[G0W0@ωB97X-D3(BJ)//ωB97X-D3(BJ)] gaseous RuH2(PF3)2, name: dihydridobis(trifluorophosphine)ruthenium (remark: not checked against measurements): ionisation energy of occupied level 13, counted from the highest, degenerate levels grouped = 22.5 eV, ionisation energy of occupied level 14, counted from the highest, degenerate levels grouped = 38.2 eV, ionisation energy of occupied level 15, counted from the highest, degenerate levels grouped = 39.7 eV
[a mean-field microkinetic model on optB88-vdW//rev-vdW-DF2 (worse than guessing on published processes)] thermal AB-cycle ALD of Ti5Si3 (A = Ti(CH3)Cl3, B = SiH2Cl2) on Si/Ti-terminated Ti5Si3(0001), doses: 10 Pa for 2 s then 100 Pa for 10 s, with 5 s purges (remark: this model missed its lab check; growth from the precursor alone may be false; the model has no sink for the precursor's carbon, so any that stays limits growth; some by-products' volatility is assumed; saturation is unsure, as dense layers rebuild the surface; no growth of Ti5Si3, with solid TiC favoured; that may be false, as this functional puts deposition too far uphill; not yet steady): net number of Si atoms deposited per unit area per cycle at 400 °C = -0.022 atoms/nm², net number of Ti atoms deposited per unit area per cycle at 400 °C = -0.036 atoms/nm²
[r2SCAN+rVV10//rev-vdW-DF2] Al(C2H5)3 adsorbed on Al/Ni-terminated NiAl(110) precovered with 1.2 iPr-dad per nm², 1.64 nm² cell, iPr-dad: 1,4-diisopropyl-1,4-diazabutadiene (remark: the same calculation in rev-vdW-DF2 missed its lab check on clean surfaces): ΔE_ads (negative for stable adsorption) = -1.47 eV
[rev-vdW-DF2] unfunctionalized MgO(100), ordered monolayer of the phosphonic acid C4H11O3P (R-PO(OH)2 → RPO3H* + H*, R = butyl, H* on a surface anion), 3.79 molecules per nm², 1 per cell (remark: this kind of calculation missed its lab check; such tilts were far too large): off-normal tilt of the molecular chains = 60 degrees
[r²SCAN] elemental silicon, C interstitial, net spin 0 μB at charge 0 and 1 μB at charge -1 (remark: this method missed its lab check): acceptor ionization energy (0/−) = 0.71 eV, (0/−) level's depth below the conduction band minimum = 0.06 eV; vs measured: Si (Fd-3m): defect level above the valence band 1 eV (for C, acceptor (0/-), interstitial), defect level below the conduction band 0.1 eV (for C, interstitial, acceptor, (0/-))
[optB88-vdW//rev-vdW-DF2] the reaction CH3CH2I* → CH2CH2I* + H* on Rh(111) precovered with 1.9 (Cp) per nm², 1.57 nm² cell (remark: not checked against measurements; an adsorbed state may be short-lived): surface reaction energy ΔE, each adsorbate in its own cell = 0.16 eV
[r2SCAN + one-dimensional multiphonon theory with HSE06 coupling] low quartz (silicon dioxide), C replacing O paired with a K interstitial, net spin 2 μB at charge +1 and 1 μB at charge 0, in a metastable form at charge 0 (remark: the carrier changes its orbital on the way; from an extrapolated curve; other routes probably dominate; such values missed their lab check badly, and real capture can be far faster): σ_n (direct multiphonon, 300 K, q = +1) = 7e-22 cm²
[transition-state theory with Eckart tunneling on ωB97M-V//ωB97X-D3(BJ)] reaction of SiH2I2 with HBr to form SiHBrI2 and H2 in the gas phase (remark: this method missed its lab check on rates): log10 of the high-pressure-limit rate constant (cm³ molecule⁻¹ s⁻¹) at 100 °C = -34.9, log10 of the high-pressure-limit rate constant (cm³ molecule⁻¹ s⁻¹) at 200 °C = -30.3, log10 of the high-pressure-limit rate constant (cm³ molecule⁻¹ s⁻¹) at 300 °C = -27.2, log10 of the high-pressure-limit rate constant (cm³ molecule⁻¹ s⁻¹) at 400 °C = -25.0
[r²SCAN] zinc-blende GaAs [F-43m], N migration by the interstitial mechanism, path: the lowest for long-range travel, charge -1: diffusion barrier = 1.61 eV
[r2SCAN with semicore states] amorphous In-Ga mixed oxide with a molar In-to-Ga ratio of 1:2, O atom (bonded to 1 In and 2 Ga at 1.84 to 2.09 Å), defect-free, quenched sample 4 (remark: such values missed their lab check; a learned potential made the glass): ¹⁷O quadrupole coupling constant (C_Q) = 4.87 MHz
[RPBE//rev-vdW-DF2] Al(C2H5)Cl2 on the Al/Ru-terminated (110) surface of RuAl (remark: the same calculation in rev-vdW-DF2 missed its lab check on binding energies): adsorption free energy in the harmonic approximation at 200 °C and 10 Pa = 0.33 eV, adsorption free energy in the harmonic approximation at 300 °C and 10 Pa = 0.61 eV, adsorption free energy in the harmonic approximation at 400 °C and 10 Pa = 0.89 eV
[rev-vdW-DF2] CH3CH2C* → CH3CHC* + H* on Al/Cu-terminated θ-CuAl2(101) (remark: this method missed its lab check): activation barrier relative to the adsorbed reactant = 0.98 eV
[HSE] monoclinic HfO2 [P21/c], Lu on Hf's site next to Nb on Hf's site, in its lowest form at each charge (remark: the supercell may bias an open shell's anisotropy; not checked against measurements): change in defect formation energy at -1.5% volumetric strain under hydrostatic deformation, charge state +1, Fermi level at the VBM = 18 meV, change in defect formation energy at +1.5% volumetric strain under hydrostatic deformation, charge state +1, Fermi level at the VBM = -44 meV, E_form(ε_biax = -2%) − E_form(ε_biax = 0), (001) plane, q = +1, E_F = E_V = -7 meV, E_form(ε_biax = +2%) − E_form(ε_biax = 0), (001) plane, q = +1, E_F = E_V = -84 meV, strain-induced shift in formation energy for charge state q = +1 with E_F at the valence band maximum, uniaxial stress along [100], ε = -1% = -5 meV, strain-induced shift in formation energy for charge state q = +1 with E_F at the valence band maximum, uniaxial stress along [100], ε = +1% = -4 meV
[optB86b-vdW on r2SCAN geometries] tetragonal moly disilicide [I4/mmm, no. 139], Y replacing Si, rich limits set by the pure elements or spontaneous vacancies, ignoring other compounds (remark: not checked against measurements; may not be converged with the cell's size): dissolution energy of Y from bulk Y (Mo-rich) = 2.05 eV, dissolution energy of Y from bulk Y (Si-rich) = 2.74 eV
[HISS] aluminium nitride, Ca replacing Al paired with an Al vacancy defect, net spin 0 μB at charge 0 and 1 μB at charge -1 (remark: this method missed its lab check): acceptor ionization energy (0/−) = 2.46 eV, (0/−) level's depth below the conduction band minimum = 4.15 eV
[r2SCAN+rVV10] clean Ru(0001) surface, band of the C-H stretch of CH3 bonded to N (the 2nd highest in wavenumber of 4 such; 4 modes per cell) at the reacting site after the step Ti(NMe2)4 → Ti(NMe2)3* + NMe2*, 1.0 nm² cell (remark: the product may have lower forms): average interatomic distance in the bonds that stretch = 1.102 Å, k_∥ (Cartesian, interatomic, along the bond) = 27.3 eV/Å²
[RPBE on rescaled r2SCAN geometries] hexagonal dipalladium silicide [P-62m, no. 189], freestanding nanowire (growth direction [0001], diameter 1.24 nm), 30 atoms per repeat, as Pd20Si10: Fermi-level DOS per atom = 0.286 states/(eV atom)
[r2SCAN+rVV10] otherwise clean InP(111)A-2x2, reaction CH3* → CH3(g) (desorption of a radical) at a surface In atom, a neighbouring P bears nothing, 1.80 nm² cell: initial-state length of the breaking In–C bond = 2.17 Å
[rev-vdW-DF2] Co_2 cluster on 1L-MoTe2, lowest form found, unreacted with the surface (remark: the same calculation in r2SCAN+rVV10 missed its lab check; an atom lies within the surface; includes the cost of raising sunken adatoms to the surface; a much lower form may have been missed; rests on an intact structure that is metastable against reacting with the surface; a cluster changed between flat and heaped in this method; the flat form isn't level): energy per atom to break the cluster up completely into isolated adatoms on the surface = -0.47 eV, energy cost of splitting off one atom as an isolated adatom = -0.94 eV
[binary-encounter-Bethe (BEB) theory on G0W0 levels//ωB97X-D3(BJ)] gaseous MgCp2, name: bis(cyclopentadienyl)magnesium (remark: this method missed its lab check): peak total electron-impact ionisation cross-section = 26.9 Å²
[r²SCAN] Pd2Al3 [P-3m1], free-standing 2.06 nm thick (0001) film, 20 atomic layers, both faces Al-terminated and cut 1.02 Å above the next Pd layer (remark: not checked against measurements): per-atom excess energy E_exc vs. bulk (0 K) = 0.152 eV per atom, effective surface energy γ_eff at 0 K (excess energy per nominal area) = 1.58 J m⁻²
[PW6B95-D3(BJ)//ωB97X-D3(BJ)] gas-phase reaction of NbBr5 with HN(CH3)2 to form Nb(N(CH3)2)Br4 by proton transfer and HBr elimination (remark: the same calculation in ωB97M-V missed its lab check on transition metals' reaction enthalpies): ΔH_r(T = 298 K) = -1.6 kJ/mol
[LC-ωPBE-D3(BJ)/SMD//B3LYP-D4 with no outer waters] the aqueous conversion of [Hf(C3H6NO3)(OH)3(H2O)] (distorted octahedral, singlet, ligand bound by 1 alcohol O and 1 carboxyl O, protonated at amine N) to [Hf(C3H7NO3)(OH)4(H2O)] (octahedral, singlet, ligand bound by 1 carboxyl O, protonated at alcohol O and amine N), balanced by liquid water; ligand, in any protonation state: L-serinate (remark: not checked against measurements): standard Gibbs energy change (ΔG°, 25 °C) = 15.3 kJ/mol
[ωB97M-V//ωB97X-D3(BJ)] the gas-phase ligand exchange SiHCl2CH2CH3 + Zn(C2H5)2 → SiCl2(CH2CH3)2 + ZnH(C2H5): Eckart transmission coefficient for the highest-energy transition state at 100 °C = 1, Eckart transmission coefficient for the highest-energy transition state at 200 °C = 1, Eckart transmission coefficient for the highest-energy transition state at 300 °C = 1, Eckart transmission coefficient for the highest-energy transition state at 400 °C = 1